[SCAN] SrBi2TiO6 [R3, no. 146] (remark: doubtful): mean electron effective mass = 1.69 m_e
[LDA] HfSi5N8 [F-43m, no. 216]: mean electron effective mass = 0.49 m_e
[LAK] BiNbO4 [Cmc2_1, no. 36], +2% uniaxial strain along [010], other dimensions held: mean electron effective mass = 1.08 m_e
[HSE06] Li2AlBSe4 [I-4, no. 82]: mean electron effective mass = 0.41 m_e
[PBEsol] K4SnPb3Br12 [I4/m, no. 87]: mean electron effective mass = 0.20 m_e
[PBEsol] Na2ZnSiSe4 [I-4, no. 82]: mean electron effective mass = 0.21 m_e
[PBEsol] KLiSn4Br10 [I422] (remark: doubtful): mean electron effective mass = 0.39 m_e
[rMS-RPBEl] TeO2 [C2/c]: mean electron effective mass = 0.46 m_e